Computed values

Ca3SiO (Imma), -1.2% uniaxial strain along [010] by PBEsol => strain energy 1.089 meV/atom, uniaxial tensile stress (negative in compression) -1.484 GPa